Computed values

| compound | space group | theory | states at the Fermi level [per eV per atom] |
|---|---|---|---|
| KNa11 | P6/mmm, hexagonal | DFT-r2SCAN | 0.46 |